Calculated properties

Formula; Space group; System; Method; Remark; Result
Hf2SnO6; I4/mmm, No. 139; external pressure of 4 GPa; GLLB-SC; -; theoretical minimum direct band gap 4.188 eV
Na5AgTe3; P-62m, No. 189; -; PBEsol; -; "theoretical density 3.459 g/cm³; avg. NN distance r_NN 2.915 Å; length of lattice vector a 8.616 Å; c-axis length 4.522 Å; Na-site bond distance averaged over the first neighbor shell 3.217 Å"
In2Ga2SbAs3; Pm, No. 6; -; PET-OMat-S (machine-learned potential); without LO-TO splitting; top zone-centre optical mode 237 cm⁻¹
Cs3BiSbBr9; P3m1, No. 156; +1.12% shear, axes [11-20] and [1-100]; PBEsol; -; "hole eff. mass (directional harmonic avg.) 1.037 m_e; E(ε) − E(0) 0.078 meV/atom; shear stress 0.064 GPa"